DFT results

At the r²SCAN+rVV10 level, the reaction C-H* + Hf(NMe2)4 → C-Hf(NMe2)3* + HNMe2 (ligand exchange on a hydrogen-ended surface) on diamond(111), with one H on each top C atom (A = 0.88 nm² per surface cell) shows a product-state bond length of the newly formed Hf–C bond of 2.42 Å.

According to r²SCAN+rVV10, the reaction O-Hf(NEtMe)3* → O-Hf(NEtMe)(NMeCHMe)* + HNEtMe (hydrogen transfer between ligands; following O-H* + Hf(NEtMe)4 → O-Hf(NEtMe)3* + HNEtMe; the grafted Hf is bonded to two O of the surface) on hydroxylated monoclinic HfO2(-111), with 2.3 terminal OH and 2.3 bridging OH per nm² (1.31 nm² cell) has a product-state bond length of the newly formed Hf–C bond of 2.23 Å.